| compound | space group | theory | result |
|---|---|---|---|
| orthorhombic CaLaSi2 | Amm2, orthorhombic | BLYP | N(E) within ~0.2 eV of EF 0.722 states/eV per atom; average electron speed at the Fermi level 2.747 10⁵ m/s |
| rhombohedral Cl6LiNaSn2 | R3, rhombohedral | MS0 | volume per atom 27 Å³/atom |